Simulation summary

Compound	Symmetry	System	Functional	Remark	Result	expt.
yttrium nickel gallium carbide (YNi₂Ga₂C)	P4/mmm	-	MACE-MPA-0 (machine-learned potential)	-	elastic tensor component C44 64.68 GPa; Poisson's ratio (Hill) 0.288; polycrystalline longitudinal sound velocity 5.156 km/s; transverse wave speed cT in a polycrystalline solid 2.811 km/s; elastic Debye temperature θD 387.1 K	-
La1 N1 Ru2 Si2	I4/mmm	-	r²SCAN	-	unit-cell edge length a 4.104 Å; c lattice constant 11.42 Å; D_calc 7.101 g cm⁻³; mean nearest-neighbor separation 2.131 Å; minimum first-shell distance around Si 1.735 Å; longest Si bond length in the first coordination shell 1.735 Å	-
Br3 Cl2 I1 In2 Mg2	Fmmm	-	HSE06	-	highest Γ-point phonon frequency of the simulation cell 310.2 cm-1	-
Ir2RhZn	I-4m2	-	SevenNet-0 (machine-learned potential)	-	arithmetic mean of the Voigt and Reuss shear moduli 45.67 GPa; Young's modulus (Voigt–Reuss–Hill average) 129.0 GPa; elastic tensor component C11 281.3 GPa; elastic tensor component C12 214.6 GPa; elastic tensor component C13 238.9 GPa; elastic tensor component C33 273.7 GPa	-
Hg2 Mg2 S1 Te3	Pmm2	-	r²SCAN	-	ΔEf -0.68 eV per atom	-
molybdenum oxide (MoO₃)	P6₃	-2.4% biaxial strain in the (10-10) plane	PBEsol	-	εs 21.9	unstrained MoO3 (phase not stated): static permittivity = 12 (77 K, at 10 kHz)
Cu1 In3 Sb2 Te2	P-4m2	-1% uniaxial strain along [100]	PET-OMAD-S (machine-learned potential)	without LO-TO splitting	highest Γ-point phonon frequency 183 cm-1	-
Al2 As1 P1	Pmn2₁	-	PET-OMAD-S (machine-learned potential)	-	lowest optical phonon frequency at Γ (imaginary shown as negative) 82.01 cm-1; directionally averaged lattice thermal conductivity κL at 300 K 35.73 W m⁻¹ K⁻¹; directionally averaged lattice thermal conductivity at 300 K without isotope scattering 35.73 W m⁻¹ K⁻¹	-
Cd4 S1 Se4 Zn1	Imm2	-	DD-RSH-CAM	-	computed energy band gap 1.76 eV	-
barium titanium oxide (BaTiO₃)	Amm2	+3.38% shear strain between [100] and [001]	B3PW91	-	computed energy band gap 4.19 eV	unstrained BaTiO3 (phase not stated): band gap = 3.41 eV (polycrystal, thermal gap extrapolated to 0 K from high-temperature redox enthalpies, high-temperature equilibrium conductivity)
Ge9 Si5	R3m	-	PBEsol	-	electron effective mass m* 0.25 m_e	-
Zr-W-V compound ZrWV₄	F-43m	-	MACE-MPA-0 (machine-learned potential)	-	lowest optical phonon frequency at Γ (imaginary shown as negative) 113.8 cm-1	-
lithium yttrium platinum silicide (LiYPtSi)	F-43m	-	MS2	-	atomic volume 16.5 Å³/atom	-
Ti5NbRh2	P-4m2	-	HSE12+SOC	-	computed energy band gap 0.00 eV	-
lanthanum cobalt nickel carbide (LaCo₂NiC)	P4/mmm	-	r²SCAN	-	atomic volume 12.8 Å³/atom	-
magnesium cadmium zinc selenide (Mg₃Cd₂ZnSe₆)	P3m1	-	LDA	-	computed direct gap Eg,dir 0.892 eV	-